Computed values

Within r²SCAN, RbPt₄P (space group P4/mmm) is found to have a net magnetic moment of 0.00 μB/atom.
Within r²SCAN, Li₄Ni₃GaGe₂ (space group R3m) is found to have a formation energy of -0.33 eV/atom.
Within r²SCAN, Cs3AuPb4 (space group Pmmn) is found to have a formation energy of -0.40 eV/atom.
Within r²SCAN, GePO₂F₅ (space group C2) (gap: HSE06, wavelength: 589, thickness: 500) is found to have a calculated Kane energy of the transition across the least direct gap of 0.41 eV.
double perovskite LiBa₂ReO₆ was studied in r²SCAN, where its density equals 6.99 g/cm³, its energy above competing phases equals -90 meV/atom and its cohesive energy equals 5.62 eV/atom.
Within r²SCAN+U, NiFeF₆ (space group C2/m) is found to have a net magnetic moment of 0.25 μB/atom.
Within r²SCANh, Be₃B₁₄ (space group P1) is found to have a density of 2.44 g/cm³.
CrNiRh (space group P2₁/m) was studied in r²SCAN, where its density equals 9.33 g/cm³, its energy above competing phases equals 118 meV/atom, its cohesive energy equals 4.51 eV/atom and its states at Fermi level equals 1.10 per eV per atom.
Within r²SCAN, La₅YGe₂N₂ (space group P4mm) is found to have a net magnetic moment of 0.34 μB/atom.
KAlTiO₄ (space group I4̄) was studied in r²SCAN, where its bulk modulus equals 39 GPa.
Within r²SCAN, NaLaTe₄ (space group P4/nbm) is found to have a shear modulus of 16 GPa and a Young's modulus of 41 GPa.
LaTcN₃ (space group C2/c) was studied in r²SCAN, where its net magnetic moment equals 0.00 μB/atom.
Within r²SCAN, Na₂SiO₃ (space group Cmc2₁) is found to have a density of 2.65 g/cm³, an energy above competing phases of -52 meV/atom and a cohesive energy of 5.11 eV/atom. In the lab, it shows a density of 2.614 g/cm³.
Within r²SCAN, K₂PdTeO₅ (space group P2₁/m) is found to have a density of 4.23 g/cm³, an energy above competing phases of 33 meV/atom and a cohesive energy of 3.79 eV/atom.
BaSr₃FeO₅ (space group Pmmm) was studied in r²SCAN+rVV10, where its volume equals 16.6 Å³/atom.
Within r²SCAN, LiTiRuSb (space group F4̄3m) is found to have a volume of 15.2 Å³/atom.